DFT results

| compound | space group | system | experimental value | method | remark | WF [eV] |
|---|---|---|---|---|---|---|
| ScMoC2 | - | thin (11-20)-oriented layer, about 8 Å thick, orientation given in the ordered crystal's axes, with hafnium in place of the outermost scandium | - | TM | - | 4.0 |
| Ag | Fm-3m | (311) surface, 12.2 Å film | Ag (fcc, Fm-3m): work function 4.31 eV (thermionic) | r²SCAN | - | 4.2 |
| MnP-type WP(110) surface | - | 4.2 Å thick film | - | GGA-PBEsol | - | 4.7 |
| BaCa3Pd | - | thin (10-10)-oriented layer, about 14 Å thick, orientation given in the ordered crystal's axes, with europium in place of the outermost barium | - | GGA-PBEsol | - | 2.8 |
| Hf5Se6Te4 | - | Sb on the Te site (Sb_Te) (site 3 of 4) in a sheet, site fraction 1/8 | - | r²SCAN | doubtful | 5.4 |
| MgTi2Mo | - | thin (110)-oriented layer, ca. 9 Å thick, in the ordered crystal's own setting | - | LDA | - | 4.4 |
| TiRuCoAl(110) surface | F-43m | 4.2 Å thick film | - | r²SCAN+rVV10 | - | 4.7 |
| Ru2NiAl2(110) surface | I4mm | 6.2 Å thick film | - | HSE | - | 4.9 |
| CoPdNi4(11-20) surface | P3m1 | 5.1 Å thick film | - | HSE | doubtful: the run may have ended in a false, metastable or unconverged electronic or spin state | 4.3 |
| Ca2Bi3(100) surface | C2/m | 12.0 Å thick film | - | HSE | - | 4.3 |
| BaNi2Si(100) surface | Pmmn | 10.0 Å thick film | - | LDA | - | 2.9 |
| Ru3Ir2NiAl2 | - | thin (110)-oriented layer, ca. 8 Å thick, in the ordered crystal's own setting | - | vdW-DF-cx | - | 5.2 |
| Sc6Ge2PTe3(010) surface | C2/m | 17.7 Å thick film | - | BEEF-vdW | - | 4.2 |
| MgPt2Al | I4/mmm | (100) surface, 6.1 Å film | - | GGA-PBEsol | - | 4.4 |
| FePd2Zn(110) surface | P4/mmm | 3.9 Å thick film | - | GGA-PBEsol | - | 4.7 |
| CoSn4 | I41/acd | (110) surface, 4.3 Å film | - | r²SCAN | - | 4.4 |